{"compound": "Lu2Pt3Pd3", "space_group": "Pmmm", "method": "SevenNet-l3i5 (machine-learned potential)", "energy of formation [eV/atom]": -1.02}
{"compound": "CaN2Sn", "space_group": "Pmmn, No. 59", "method": "RPA@r2SCAN", "energy of formation [eV/atom]": -0.37}